DFT results

| crystal | theory | remark | ΔE of reaction with adsorbates at infinite separation [eV] |
|---|---|---|---|
| ring-opening reaction of cyclo[C(CHC)CCCHCHCH]* to adsorbed CCHCHCHC(C)CHC over Ru(10-11) | r²SCAN+rVV10//rev-vdW-DF2 | not checked against measurements | -0.47 |